First-principles data

* Pb3GeO5 (P21, No. 4), Cl(O) defect, lattice site 2a (0.12 0.69 0.89), growth environment most favourable for its incorporation: r2SCAN with HSE06 band edges formation energy with Fermi level in mid gap 0.91 eV
* Er(SeO3)Cl (Pnma, No. 62), (010) facet, O termination above ErSeOCl: r²SCAN surface energy 0.48 J/m²
* Tm6Cu16Al7 (Fm-3m), dilute Si solute: r²SCAN (remark: it replaces Al; with a chemical potential of -0.89 eV for the replaced atom) heat of solution from its element -1.15 eV
* MgGeO3 ilmenite, (01-12) facet, O termination above O and Mg: r²SCAN filled surface states above valence top 0.60 eV, empty surface states below conduction bottom 0.37 eV, tensile surface stress averaged over directions 0.8 N/m
* V8O15 (P-1, No. 2), (011) facet, O termination above O and 2 O: r²SCAN outer atoms move out from slab middle (O) -0.03 Å
* ZnTiF6 (R-3, No. 148), F(i) defect: r2SCAN with HSE06 band edges transition level above valence band (+1/0) 1.43 eV, transition level below conduction band (+1/0) 5.12 eV, transition level above valence band (0/-1) 2.37 eV, transition level below conduction band (0/-1) 4.18 eV
* La2MgPd2 (P4/mbm, No. 127), (110) facet, a half-occupied layer of Mg termination above La: r²SCAN surface energy 1.08 J/m²
* Sr2In2O5 (C2/m, No. 12), O(i) defect: HSE (remark: further charges may be stable) transition level above valence band (+1/0) 0.40 eV, transition level below conduction band (+1/0) 2.63 eV, transition level above valence band (0/-2) 2.28 eV, transition level below conduction band (0/-2) 0.75 eV
* Ruddlesden-Popper Ca4Ti3O10, (001) facet, O termination above Ca, from the bulk band edges: HSE electron affinity 1.22 eV
* IrPTe (Pbca, No. 61), Vac(Ir) defect: r2SCAN with HSE06 band edges (remark: further charges may be stable) unpaired electrons (charge +2) 1, unpaired electrons (charge +1) 0.00, unpaired electrons (charge 0) 1, unpaired electrons (charge -2) 1, unpaired electrons (charge -3) 0.00
* melilite-type Ba2MgGe2O7, (101) facet, O (out of GeO) termination above Ba, 2 O, Ge (out of GeO) and MgO, from the bulk band edges: r²SCAN ionization potential 6.09 eV
* TbPdIn (P-62m), (11-20) surface, ending in 2 Tb over In and, on the other side, ending in Tb over 3 Pd: r²SCAN mean surface energy 1.33 J/m², mean tensile surface stress averaged over directions 0.5 N/m
* ZrSeS2 (P21/m, No. 11): r2SCAN+rVV10 exfoliation energy 19.5 meV/Å², exfoliation energy 48 meV/atom, layer ionisation energy 5.62 eV, layer electron affinity 4.68 eV, layer thickness between outermost nuclei 6.04 Å
* full-Heusler Rh2MnGe, (100) facet, a half-occupied layer of MnGe termination above 2 Rh: r²SCAN tensile surface stress averaged over directions 2.8 N/m
* wurtzite BeO, B(Be)-Li(Be) associate: HSE (remark: B_Be–Li_Be(-6) can rearrange into a lower defect; some electrons of B_Be–Li_Be(-6) may be the host's own; B_Be–Li_Be(-6) may not be converged; B_Be(-4) can rearrange into a lower defect; B_Be(-4) may not be converged) binding energy (positive if they attract) (B_Be(-4) + Li_Be(-1) + e⁻ → B_Be–Li_Be(-6)) -1.93 eV
* La(CN2)Cl (P21/m, No. 11), La(i) defect: HSE transition level above valence band (+3/+2) 2.99 eV, transition level below conduction band (+3/+2) 1.67 eV
* α-Bi2Mo3O12, Bi(Mo) defect, Wyckoff 4e, fractional coordinates (0.04, 0.61, 0.42), defect formation energy minimized over allowed chemical potentials: r2SCAN with HSE06 band edges formation energy with Fermi level at valence band top (charge +2) 3.47 eV, formation energy with Fermi level at valence band top (charge 0) 4.33 eV, formation energy with Fermi level at valence band top (charge -1) 5.22 eV
* 3R-La2Ni7, (0001) facet, La termination above 3 Ni: r²SCAN work function 2.23 eV
* CuAlCOCl4 (P-1, No. 2), (001) facet, 2 Cl termination above CuAlCO: r2SCAN+rVV10 surface energy 0.10 J/m²
* Cd4BeS5 (I-4), (100) surface, ending in Cd over S: r²SCAN filled surface states above valence top 0.22 eV, tensile surface stress averaged over directions 0.4 N/m
* olivine-type Mg2GeS4, (121) facet, S termination above 2 S: r²SCAN outer atoms move out from slab middle (S) -0.14 Å
* 4H-SiC, C(i)-F(i) associate: HSE (remark: the host may rearrange around C_i–F_i(+1); the host may rearrange around C_i–F_i(0)) transition level above valence band (+1/0) 1.75 eV, transition level below conduction band (+1/0) 1.39 eV
* ordered ZnSe0.2S0.8 (I-4m2, No. 119), Pr(Zn) defect, Wyckoff 4e, fractional coordinates (0, 0, 0.4), defect formation energy minimized over allowed chemical potentials: r2SCAN with HSE06 band edges formation energy with Fermi level at valence band top (charge +1) -0.01 eV, formation energy with Fermi level at valence band top (charge 0) 3.00 eV, formation energy with Fermi level at valence band top (charge -1) 6.24 eV
* Ag7PS6 (P213), interstitial Cu, in the growth that favours it most: r2SCAN with HSE06 band edges (remark: further charges may be stable) formation energy with Fermi level at valence band top (charge +1) -0.36 eV, formation energy with Fermi level at valence band top (charge -1) 3.50 eV
* K3P6N11 (P4132), S on N's site, site 12d at 0.12 0.2 0.45: HSE transition level above valence band (+1/-1) 3.50 eV, transition level below conduction band (+1/-1) 1.90 eV, transition level above valence band (-1/-3) 4.53 eV, transition level below conduction band (-1/-3) 0.86 eV
* double perovskite Sr2NdTaO6, Ti(Ta) defect, defect formation energy minimized over growth conditions: r2SCAN with HSE06 band edges (remark: further charges may be stable) formation energy with Fermi level in mid gap 0.52 eV
* ordered Hg0.5Zn0.5S (Pmn21, No. 31), electron trapped by its own lattice distortion: r²SCAN (remark: no self-trapped carrier was found) trapping energy 0.00 eV
* NaRhZrO4 (Imma, No. 74), Rh(Zr) defect: r2SCAN with HSE06 band edges (remark: further charges may be stable; Its formation energy is below zero at every Fermi level, so either the crystal takes up this defect in bulk, or a competing phase that would limit it isn't listed) transition level above valence band (-1/-2) 2.42 eV, transition level below conduction band (-1/-2) 0.66 eV
* Mg2CdS3 (Fdd2, No. 43), Vac(S) defect, Wyckoff site 16b, x = 0.01, y = 0.08, z = 0.88: DD-RSH-CAM (remark: further charges may be stable) transition level above valence band (+2/0) 2.49 eV, transition level below conduction band (+2/0) 1.97 eV
* diamond-cubic Ge, interstitial F (F(i)) diffusion, q=-1: r²SCAN (remark: not checked against measurements) migration barrier (in all three dimensions) 0.66 eV
* Pb0.745Mg0.255S (Fm-3m, No. 225), randomly mixed alloy: HSE calculated band gap with spin-orbit coupling 1.15 eV
* Nd3ReO7 (Cmcm, No. 63), (110) facet, 2 O termination above O, from the bulk band edges: HSE (remark: 4f levels left out) electron affinity 3.30 eV